crystal & space group & case & functional & m$_{h}$* (harmonic average over directions) [m_0] & E$_{strain}$ [meV atom⁻¹] & stress along the uniaxial loading direction (positive for tension) [GPa] \\
\hline
Mo$_{2}$W$_{2}$S$_{3}$Te$_{5}$ & Pm, No. 6 & -1.5% uniaxial strain along [100] & r2SCAN+D3(BJ) & 2.109 & 2.580 & -2.341 \\